Computed values

InTeI (P21/c)
functional: r2SCAN, of the electrons alone
birefringence: 0.414
refractive index: 2.504

KI$_2$O$_5$F (Pc, no. 7)
functional: r2SCAN, of the electrons alone, at long wavelengths
birefringence: 0.219
refractive index: 1.780

Nd$_3$AgSiS$_7$ (P6$_3$, no. 173)
functional: r2SCAN, of the electrons alone, at long wavelengths
birefringence: 0.032
refractive index: 2.613

phosphorus oxynitride (PON) (P2$_1$2$_1$2$_1$, no. 19)
functional: HSE06, of the electrons alone, at long wavelengths
birefringence: 0.190
refractive index: 1.720

orthorhombic GeS2 (Fdd2)
functional: r2SCAN, of the electrons alone, at long wavelengths
birefringence: 0.197
refractive index: 2.199
experimental value: refractive index 2.25 (orthorhombic, single crystal, least principal value, yellow light)

NaAu$_3$Se$_2$ (sodium gold selenide) (P$\bar{3}$m1, no. 164)
functional: r2SCAN, of the electrons alone, at long wavelengths
birefringence: 0.565

lithium tetrafluoroaluminate (LiAlF$_4$) (P3$_1$21, no. 152)
functional: r2SCAN, of the electrons alone, at long wavelengths
birefringence: 0.003
refractive index: 1.308

Nb$_2$Mo$_2$O$_{11}$ (niobium molybdenum oxide) (C2/m, no. 12)
functional: r2SCAN, of the electrons alone
birefringence: 0.197
refractive index: 2.200